With HISS, we obtain for Ag substituting for Zn (next to 1 W, 5 Zn and 8 Zr) in Zr4WZn3 [P4/mmm] (1 in 12) an electronic density of states near the Fermi level (within about 0.4 eV) of 0.560 states/eV per atom.

Calculations on PbCoIrO6 [P312] with r2SCAN+rVV10 yield an electronic density of states near the Fermi level (within about 0.4 eV) of 0.590 states/eV per atom.

Calculations on Ta at the Ca position in Pd2CaSb [Pnma] (substitution level 1/8) with r2SCAN meta-GGA yield an electronic density of states near the Fermi level (within about 0.4 eV) of 0.320 states/eV per atom.

Calculations on Ta5NbC3Se6 [Cm] with r2SCAN-L yield an electronic density of states near the Fermi level (within about 0.4 eV) of 0.238 states/eV per atom.

Calculations on In substituting for Cm in CmO2 [Fm-3m] (1 in 8) with LDA+U (remark: doubtful) yield an electronic density of states near the Fermi level (within about 0.4 eV) of 0.555 states/eV per atom and a spin polarization around the Fermi energy of 98.94 %.

Calculations on a neutral Nb vacancy in Ti3NbSi3Ge [Pm] (supercell size: 32 atoms) with DFT (PBEsol) (remark: doubtful: the cell, or its vacuum, may be too small for this result) yield an electronic density of states near the Fermi level (within about 0.4 eV) of 0.557 states/eV per atom.

Calculations on Si at the Ga position (site 1 of 3) in Al3Ga4InLa2 [P-4m2] (substitution level 1/12) with r2SCAN meta-GGA yield an electronic density of states near the Fermi level (within about 0.4 eV) of 0.438 states/eV per atom.

With HSE06 hybrid DFT, we obtain for FeTiBa2O6 [Fm-3m] an electronic density of states near the Fermi level (within about 0.4 eV) of 0.136 states/eV per atom, a spin polarization around the Fermi energy of 92.46 % and a maximum site-projected spin moment of 3.805 μB.

With rVV10, we obtain for BaMg2AgIn [I4mm] an electronic density of states near the Fermi level (within about 0.4 eV) of 0.722 states/eV per atom.

Calculations on Al at the Si position in Ni2TiSi2 [I4/mmm] (dopant: Al, 5.56%) with HSE12 yield an electronic density of states near the Fermi level (within about 0.4 eV) of 0.437 states/eV per atom.

With HSE06 hybrid DFT, we obtain for Nb substituting for V in B2 VRu [Pm-3m] (1 in 16) an electronic density of states near the Fermi level (within about 0.4 eV) of 0.726 states/eV per atom.

Calculations on Nb at the Ru position in B2 RuTi [Pm-3m] (dopant: Nb, 25%) with optPBE-vdW yield an electronic density of states near the Fermi level (within about 0.4 eV) of 0.863 states/eV per atom.

With r2SCAN meta-GGA, we obtain for Ta substituting for Ti in TiPt7 [C2/m] (1 in 4) an electronic density of states near the Fermi level (within about 0.4 eV) of 0.780 states/eV per atom.

With DFT (PBEsol), we obtain for Ir3RuSc4 [I4/mmm] an electronic density of states near the Fermi level (within about 0.4 eV) of 0.298 states/eV per atom.

Calculations on Sn2Sc6S [P-3m1] with SOGGA yield an electronic density of states near the Fermi level (within about 0.4 eV) of 1.039 states/eV per atom.

With optB86b-vdW, we obtain for Ti5Te8 [C2/m] an electronic density of states near the Fermi level (within about 0.4 eV) of 0.842 states/eV per atom.

Calculations on Ga4Ag8Sr [C2/m] with MS1 yield an electronic density of states near the Fermi level (within about 0.4 eV) of 0.298 states/eV per atom.

With mBEEF, we obtain for In at the Pd position in Sn3Pd2 [P63/mmc] (substitution level 1/12) an electronic density of states near the Fermi level (within about 0.4 eV) of 0.367 states/eV per atom.

Calculations on Ca at the Sr position in CuPdSr2As2 [P-6m2] (substitution level 1/8) with HISS (remark: doubtful) yield an electronic density of states near the Fermi level (within about 0.4 eV) of 0.181 states/eV per atom.

With DFT (PBEsol), we obtain for Cd at the In position (site 2 of 3) in In4AgPd3Ba2 [C222] (substitution level 1/12) an electronic density of states near the Fermi level (within about 0.4 eV) of 0.577 states/eV per atom.

Calculations on Zn substituting for Al in WAl12 [Im-3] (1 in 24) with HSEsol+SOC yield an electronic density of states near the Fermi level (within about 0.4 eV) of 0.299 states/eV per atom.

With r2SCAN+rVV10, we obtain for a neutral Cl vacancy (site 2 of 2) in beta-technetium trichloride (supercell size: 32 atoms) an electronic density of states near the Fermi level (within about 0.4 eV) of 0.657 states/eV per atom.

Calculations on a neutral Al vacancy in Ca5Zn2Al [Fmmm] (32-atom cell) with HISS yield an electronic density of states near the Fermi level (within about 0.4 eV) of 0.618 states/eV per atom.

With r2SCAN+SOC, we obtain for Al at the Ge position (next to 4 Sn) in SnGe2 [I-4m2] (substitution level 1/20) an electronic density of states near the Fermi level (within about 0.4 eV) of 0.145 states/eV per atom.